[PBEsol] hexagonal Si3Ge3N8 (space group P-6) (remark: doubtful): hole conductivity effective mass (directional harmonic mean) = 3.980 m0
[BLYP+U] trigonal TiCe2O6 (space group P-3m1), in the unit cell of Ce2ZrO6: hole conductivity effective mass (directional harmonic mean) = 1.380 m0